Relaxed structures from a DFT study of one impact of a neutral 50 eV Ar atom on bare Ru(0001); incident along the normal, on a line that passes 0.77 Å from Ru at the top and 1.30 Å from Ru 2.0 Å below the top

They can include metastable forms, forms that only their symmetry keeps from distorting, and reference structures, such as a clean host or a free molecule. Many lattices were held, and may come from another functional. Learned potentials proposed many of the starting structures, and made any amorphous part.

A slab after an impact (140 Ru atoms), relaxed in r2SCAN with the first 28 atoms held:
140
Lattice="9.3427 -10.788 0 14.014 2.697 0 0 0 22.4" pbc="T T F"
Ru 10.121 -9.439 2
Ru 14.793 -9.439 2
Ru 7.786 -8.091 2
Ru 12.457 -8.091 2
Ru 17.128 -8.091 2
Ru 21.8 -8.091 2
Ru 10.121 -6.742 2
Ru 14.793 -6.742 2
Ru 19.464 -6.742 2
Ru 7.786 -5.394 2
Ru 12.457 -5.394 2
Ru 17.128 -5.394 2
Ru 5.45 -4.045 2
Ru 10.121 -4.045 2
Ru 14.793 -4.045 2
Ru 19.464 -4.045 2
Ru 3.114 -2.697 2
Ru 7.786 -2.697 2
Ru 12.457 -2.697 2
Ru 17.128 -2.697 2
Ru 5.45 -1.348 2
Ru 10.121 -1.348 2
Ru 14.793 -1.348 2
Ru 3.114 0 2
Ru 7.786 0 2
Ru 12.457 0 2
Ru 10.121 1.349 2
Ru 14.793 1.349 2
Ru 13.235 -9.44 4.046
Ru 10.901 -8.087 4.046
Ru 15.57 -8.093 4.042
Ru 20.244 -8.097 4.049
Ru 8.565 -6.743 4.041
Ru 13.238 -6.744 4.049
Ru 17.907 -6.743 4.039
Ru 10.901 -5.394 4.043
Ru 15.571 -5.394 4.045
Ru 20.248 -5.393 4.046
Ru 3.893 -4.048 4.046
Ru 8.562 -4.047 4.045
Ru 13.237 -4.047 4.044
Ru 6.227 -2.695 4.045
Ru 10.901 -2.692 4.044
Ru 15.575 -2.705 4.042
Ru 3.892 -1.348 4.045
Ru 8.567 -1.345 4.045
Ru 13.23 -1.346 4.049
Ru 1.557 0 4.044
Ru 6.229 0.001 4.048
Ru 15.573 0.004 4.047
Ru 8.569 1.344 4.049
Ru 13.232 1.347 4.045
Ru 8.56 -9.442 4.051
Ru 6.226 -5.394 4.051
Ru 17.908 -4.043 4.05
Ru 10.902 0 4.065
Ru 10.118 -9.436 6.179
Ru 14.791 -9.44 6.191
Ru 7.787 -8.095 6.201
Ru 12.456 -8.09 6.191
Ru 17.128 -8.09 6.19
Ru 21.798 -8.1 6.207
Ru 10.118 -6.737 6.199
Ru 14.796 -6.744 6.202
Ru 19.461 -6.74 6.197
Ru 7.787 -5.4 6.197
Ru 12.457 -5.397 6.189
Ru 17.125 -5.392 6.194
Ru 19.465 -4.053 6.205
Ru 5.453 -4.044 6.201
Ru 10.12 -4.041 6.195
Ru 14.791 -4.047 6.193
Ru 3.119 -2.695 6.197
Ru 7.788 -2.698 6.194
Ru 12.45 -2.692 6.197
Ru 17.131 -2.697 6.201
Ru 5.451 -1.349 6.196
Ru 10.134 -1.327 6.186
Ru 14.799 -1.348 6.179
Ru 3.113 -0.001 6.203
Ru 7.795 -0.003 6.201
Ru 12.433 -0.003 6.194
Ru 10.129 1.32 6.193
Ru 14.798 1.34 6.197
Ru 8.567 -9.439 8.34
Ru 13.237 -9.436 8.343
Ru 15.589 -8.103 8.348
Ru 20.238 -8.094 8.33
Ru 8.559 -6.744 8.345
Ru 13.229 -6.746 8.348
Ru 17.903 -6.745 8.349
Ru 20.247 -5.426 8.349
Ru 13.232 -4.056 8.341
Ru 3.894 -4.045 8.339
Ru 10.905 -2.675 8.339
Ru 15.555 -2.691 8.35
Ru 3.893 -1.354 8.347
Ru 13.246 -1.358 8.316
Ru 8.58 -1.34 8.335
Ru 1.541 -0.006 8.339
Ru 15.571 -0.003 8.341
Ru 8.561 1.337 8.335
Ru 13.222 1.349 8.326
Ru 10.902 -8.088 8.351
Ru 6.23 -5.394 8.356
Ru 10.9 -5.368 8.351
Ru 15.575 -5.392 8.353
Ru 17.901 -4.053 8.355
Ru 8.568 -4.045 8.354
Ru 6.246 -2.684 8.353
Ru 6.224 0 8.35
Ru 12.243 -0.067 10.262
Ru 10.092 1.32 10.344
Ru 10.128 -9.407 10.399
Ru 14.799 -9.449 10.398
Ru 7.804 -8.106 10.412
Ru 12.455 -8.093 10.391
Ru 17.136 -8.092 10.388
Ru 21.745 -8.021 10.414
Ru 19.457 -6.784 10.399
Ru 10.114 -6.743 10.389
Ru 14.794 -6.739 10.387
Ru 7.766 -5.398 10.392
Ru 12.463 -5.409 10.397
Ru 17.104 -5.377 10.398
Ru 14.782 -4.065 10.396
Ru 5.459 -4.049 10.387
Ru 10.111 -4.015 10.39
Ru 19.472 -4.049 10.385
Ru 3.106 -2.701 10.405
Ru 7.785 -2.711 10.392
Ru 12.458 -2.696 10.36
Ru 17.12 -2.694 10.389
Ru 10.105 -1.357 10.389
Ru 14.797 -1.357 10.391
Ru 5.438 -1.341 10.394
Ru 3.107 -0.007 10.395
Ru 7.776 -0.009 10.369
Ru 14.912 1.338 10.42
Ru 13.176 1.164 12.028
